## 4H-SiC, complex of an O substitutional on C and a vacant C site, hk configuration on the C sublattice, M = 0 μB (q = 0) and 1 μB (q = -1), metastable geometry in the 0 charge state
DD-r2SCAN + one-dimensional multiphonon theory with HSE06 coupling results
remark: from an extrapolated curve; such values missed their lab check badly, and real capture can be far faster
σn(T = 300 K) for direct multiphonon capture of an electron at a defect of charge 0: 2.7e-15 cm²

## zinc-blende Si0.5Ge0.5 (F-43m, No. 216), complex of a B substitutional on Ge and a Sb substitutional on Si, an ordered alloy, charge 0, C3v symmetry, local vibrational mode: the highest of 3, 2-fold degenerate
HSE06 at r2SCAN's lattice results
vibrational wavenumber in the harmonic approximation using a cell with 64 sites and a single k point: 647 cm⁻¹